Crystal  System  Functional  Remark  Result
O vacancy with added H and F near the interface of amorphous HfO$_{2}$ on amorphous InGa$_{3}$Zn$_{2}$O$_{8}$  0.2 Å deep in a-HfO$_{2}$, measured from interface 1  r2SCAN meta-GGA  one site in one model; includes a wider rearrangement of the stack; a lower structure may be missing; not checked against measurements  passivation reaction energy (negative if exothermic) exchanging atoms with H$_{2}$ molecules and F$_{2}$ molecules, Fermi level at mid-gap of amorphous InGa$_{3}$Zn$_{2}$O$_{8}$ -4.50 eV; passivation reaction energy (negative if exothermic) from HF (Fermi level at mid-gap of amorphous InGa3Zn2O8) -1.69 eV
isolated Ru atom on a suspended pristine 1T-HfS$_{2}$ monolayer  -  HSE06+rVV10 on r2SCAN+rVV10 geometries  not checked against measurements; assumes that the spin changes freely  cross-layer diffusion barrier starting at the landing site 2.81 eV